Calculated properties

SrRu2BP in I4mm, #107 | r²SCAN | mean imaginary dielectric constant ε₂ due to interband transitions at wavelengths of 800 to 2500 nm 19
V2N (divanadium nitride) in Pbcn, #60 | r²SCAN | mean imaginary dielectric constant ε₂ due to interband transitions at wavelengths of 800 to 2500 nm 43
RhTe2 in C2/m | r²SCAN | mean imaginary dielectric constant ε₂ due to interband transitions at wavelengths of 800 to 2500 nm 21
LaPt2Al5 in Immm, #71 | r²SCAN | mean imaginary dielectric constant ε₂ due to interband transitions at wavelengths of 800 to 2500 nm 28